First-principles data

Formula  Space group  System  Theory  Result
Zr3Ga2  P4/mbm  (100) surface, 3.6 Å film  DFT (r2SCAN)  density of states within about 0.2 eV of the Fermi level 1.444 states/eV per atom
hafnium vanadium nitride (HfVN$_2$)  P$\bar{6}$m2  (11$\bar{2}$0) surface, 8.9 Å thick film  DFT (r2SCAN)  density of states within about 0.2 eV of the Fermi level 0.474 states/eV per atom
HfPtGe2  Pmn21  (100) surface, 7.6 Å film  PW91  density of states within about 0.2 eV of the Fermi level 0.554 states/eV per atom
vanadium niobium carbide (VNbC$_2$)  P$\bar{6}$m2  -  DFT (PBEsol)  density of states within about 0.2 eV of the Fermi level 0.842 states/eV per atom; mean Fermi velocity 2.884 10⁵ m/s; spin polarisation near the Fermi level 0.42 %; shear modulus (Hill average) 109.7 GPa; Young's modulus (Hill average) 291.9 GPa; elastic constant C11 465.0 GPa